Calculated properties

Pb3HgS2Se2 (R3m)
functional: PBEsol
remark: without LO-TO splitting
highest zone-center phonon: 220 cm⁻¹